Within DFT-PBE, Cd4P6ICl [C2, monoclinic] is found to have a directional harmonic mean hole mass ⟨1/m_h*⟩⁻¹ of 0.516 mₑ, a G_VRH of 23.85 GPa, a Hill Young's modulus E_H of 60.30 GPa, a highest zone-center phonon frequency of the computed cell of 449.8 1/cm, an E_mix (ref. Cd2P3Cl and Cd2P3I, both C2/c) of 2.853 meV per atom and a ν (Hill average) of 0.264. Fe2CoNiB2 [Fmm2] was studied in DFT (LDA), where its atomic volume equals 8 A^3/atom. The (001) surface of Ni [Fm-3m] (8.7 Å film) was studied in DFT-PBEsol, where its surface energy σ equals 2.7 J/m². As measured, Ni (Fm-3m) has a mean surface energy of 1.73 J/m². Within r²SCAN+D3(BJ), ScGaN2 [P3m1] is found to have a bulk modulus of 165 GPa.